First-principles data

crystal & symmetry & system & theory & remark & result \\
\hline
AlLa$_3$NiS$_7$ & P6$_3$ & V$_\text{S}^{0}$ center, Wyckoff 6c, x = 0.09, y = 0.22, z = 0.56, sulfur-rich & r²SCAN & - & formation energy 2.89 eV \\
As$_3$SbSe$_6$ (10-2) surface & P2$_1$/m & terminated by Se over Sb & r²SCAN+rVV10 & - & outer atoms move out from slab middle (Se) 0.03 Å \\
Cu$_4$ScSn (100) surface & F-43m & terminated by half a layer of Sc over 2 Cu & r²SCAN & - & work function 3.75 eV \\
La2SiO5 & C2/c & F on O's site, site 4e at 0 0.25 0.25, in the growth that favours it most & r²SCAN with HSE06 band edges & - & formation energy with Fermi level at valence band top (charge +1) -3.58 eV; formation energy with Fermi level at valence band top (charge 0) 1.40 eV \\
corundum aluminum oxide & - & vacancy-assisted diffusion of substitutional Hf on Al sites, q = -2 & HSE06 & - & migration barrier (within the (0 0 1) plane) 2.50 eV; top of the highest hop in which the guest moves 2.33 eV \\
Ag$_2$Se$_3$Sn (110) surface & Imm2 & terminated by half a layer of Ag over Se and Ag & r²SCAN+rVV10 & - & work function 5.87 eV \\
Ba3CaIr2O9 & C2/c & (001) surface, ending in half a plane of BaO3 over Ir, BaO3, Ca, BaO3, Ir, BaO3 and Ir & r²SCAN & - & outer atoms move out from slab middle (Ba) 0.21 Å \\
CdCsSe$_3$Y & Cmcm & F$_\text{Se}$ center, frac. coords [0, 0.38, 0.54], Wyckoff symbol 8f & r²SCAN+rVV10 with HSE06 band edges & further charges may be stable & transition level above valence band (+1/-1) 1.98 eV; transition level below conduction band (+1/-1) 1.16 eV \\